Simulation summary

Formula, Symmetry, Theory, Remark, "E_mix (ref. Ta6Mo5Co and Ta6W5Co, both Immm) [meV per atom]"
Ta6Mo2W3Co, Immm, optB88-vdW, doubtful: it includes the strain energy of another functional's geometry, 4.586